First-principles data

Y16Mg3Ir4Al (R3m) by r2SCAN meta-GGA => mean Bader charge (Y) 1.07 e, mean Bader charge (Mg) -0.63 e, mean Bader charge (Ir) -3.00 e, mean Bader charge (Al) -3.03 e
ScMg2In3 (#2) by r2SCAN meta-GGA => resistivity times mean free path along worst axis 21.8 ×10⁻¹⁶ Ω m²
Rb3Am(PO4)2 (P-3m1) by r2SCAN meta-GGA => electron density of states mass 16 m_e, effective density of conduction states at 300 K 1.6e+21 per cm³, distance to the next conduction band of its spin 2.55 eV, hole mass 29 m_e, hole density of states mass 18 m_e, effective density of valence states at 300 K 2e+21 per cm³
EuPd2As2 (#139) by r2SCAN meta-GGA => largest spin moment within a sphere 6.80 μB
Nb3NiN (Cmcm) by r2SCAN meta-GGA => quadrupole coupling size (N) 0.428 MHz, highest NQR line (N) 0.406 MHz
IrTe6Cl3 (#167) by r²SCAN+rVV10 => mean electron effective mass 0.66 m_e
CaIr2Ga3 (#63) by r2SCAN meta-GGA => absorption of a small sphere in water (400 to 700 nm) 24 μm²/μm³, absorption of a small sphere in water (700 to 1350 nm) 6.2 μm²/μm³
Ca2La2Y (#164) by r2SCAN meta-GGA => log moment slope with log volume 0.63, hydrostatic bulk modulus 23.6 GPa
K3Ce2YS6 (#12) by r²SCAN+rVV10 => electron density of states mass 1.5 m_e, effective density of conduction states at 300 K 4.5e+19 per cm³, distance to the next conduction band of its spin 0.06 eV, distance to the conduction bottom of the other spin 0.12 eV, hole density of states mass 14 m_e, effective density of valence states at 300 K 1.3e+21 per cm³
BaIrInGe (#129) by r2SCAN meta-GGA => unscreened plasma energy of free electrons 4.68 eV, least unscreened plasma energy over polarisations 1.22 eV, lowest plasmon 10.41 eV, plasmonic quality −ε1/ε2 at 633 nm 0.37, sunlight absorbed by an opaque piece 43 %, daylight through a 10 nm film 42 %
Nd2TiO5 (Pnma) by r2SCAN meta-GGA => bulk modulus 137 GPa
Ba6IrAgAu2 (#146) by r2SCAN meta-GGA => volume 43 Å³/atom